## monoclinic HfO2 [P21/c, No. 14], Li–La defect pair (Li_i–La_Hf), charge +1, spin 1/2, about C1 symmetry, nucleus: Hf with 7 O at 2.01 to 2.21 Å, 2.21 Å from the atom with the most spin
DD-PBE0 on HSE06 geometries results
integrated spin magnetization in the atom's Voronoi volume: -0.005 electrons